DFT results

We ran DFT-LDA on substitutional Al on the Hg site (Al<sub>Hg</sub>) (site 1 of 3) in Cd<sub>3</sub>Hg<sub>3</sub>Se<sub>2</sub>Te<sub>4</sub> (P1) (1 of 6 replaced) (remark: doubtful: it includes the strain energy of another functional's geometry) and found that its substitution energy E<sub>sub</sub> is -0.10 eV.

We ran WC on substitutional Sn on the In site (Sn<sub>In</sub>) in rh-In<sub>2</sub>O<sub>3</sub> (1 of 16 replaced) (remark: doubtful: it includes the strain energy of another functional's geometry) and found that its substitution energy E<sub>sub</sub> is 0.18 eV.

We ran GGA-PBE on substitutional Cd on the Al site (Cd<sub>Al</sub>) (site 2 of 2) in ordered In<sub>0.5</sub>Ga<sub>0.5</sub>AlO<sub>3</sub> (R3) (1 of 8 replaced) and found that its substitution energy E<sub>sub</sub> is 7.11 eV.

When substitutional Cd on the Al site (Cd<sub>Al</sub>) (next to 4 P) in ordered In<sub>0.5</sub>Al<sub>0.5</sub>P<sub>0.75</sub>As<sub>0.25</sub> (Pmm2) (1 of 8 replaced) is calculated with r2SCAN meta-GGA (remark: doubtful), the substitution energy E<sub>sub</sub> is 1.79 eV.

When substitutional Nb on the Ti site (Nb<sub>Ti</sub>) in anatase (O<sub>2</sub>Ti) (1 of 10 replaced) is calculated with GGA-PBEsol, the substitution energy E<sub>sub</sub> is 1.21 eV.

We ran PET-OMat-S (machine-learned potential) on substitutional Pt on the Ir site (Pt<sub>Ir</sub>) in CoIr<sub>2</sub>PdSi<sub>8</sub> (Cmmm) (1 of 4 replaced) and found that its substitution energy E<sub>sub</sub> is 0.08 eV.

We ran GGA-PBEsol on Cr substituting for Mo in WMo2C3 (P-6m2) (1 in 8) and found that its substitution energy E<sub>sub</sub> is 0.67 eV.

We ran PET-OMAD-S (machine-learned potential) on substitutional As on the Ge site (As<sub>Ge</sub>) (site 3 of 4) in CGeSi<sub>2</sub> (Cm) (1 of 8 replaced) and found that its substitution energy E<sub>sub</sub> is 0.09 eV.